DFT results

Q: What does r²SCAN give for SrCu4As2 (R-3m)?
A: The density of states within about 0.4 eV of the Fermi energy is 0.199 states/eV per atom.

Q: What does r²SCAN give for gallium replacing arsenic in ordered NiZnSb0.5As0.5 (P4mm, #99) (1 out of 4)?
A: The density of states within about 0.4 eV of the Fermi energy is 0.345 states/eV per atom.

Task: estimate the PBEsol result for ordered Hf0.75Zr0.25NbN2 (P-6m2, #187).
Answer: density of states within about 0.4 eV of the Fermi energy 0.355 states/eV per atom and energy relative to the composition-weighted average of ZrNbN2 and HfNbN2 in their P3m1 forms 0.260 meV/atom

Task: estimate the PBE+D3(BJ) result for ReS3SeW (P3m1, #156).
Answer: density of states within about 0.4 eV of the Fermi energy 0.368 states/eV per atom

Task: estimate the PBE result for GaIn2Te3 (P-3m1, #164).
Answer: density of states within about 0.4 eV of the Fermi energy 0.410 states/eV per atom

Task: estimate the PBE result for a (11-20)-oriented MnTe surface (P63/mmc, #194) (6.3 Å thick) (remark: not the ground state).
Answer: density of states within about 0.4 eV of the Fermi energy 0.669 states/eV per atom, spin polarization ratio near the Fermi energy -7.12 % and max. atomic spin moment ms 3.863 μB

Q: What does LDA give for a neutral Ta-on-Ti antisite in Ti2TaRu3 (P4/mmm) (24-atom cell)?
A: The density of states within about 0.4 eV of the Fermi energy is 0.650 states/eV per atom.

Q: What does SCAN give for AuPtSn8 (C222, #21) (remark: doubtful)?
A: The density of states within about 0.4 eV of the Fermi energy is 0.384 states/eV per atom.